- CdZn2HgSeTe3 (space group Cm, monoclinic): Stillinger-Weber (force field) K_0 53 GPa
- TaMo2Pt (space group P42/mmc, tetragonal): DFT-r2SCAN volumetric mass density 14.69 g/cm³, mean nearest-neighbour distance 2.584 Å, lattice constant a 5.012 Å, unit-cell parameter c 5.113 Å, average nearest-neighbor distance at the 14-coordinate Ta site 2.926 Å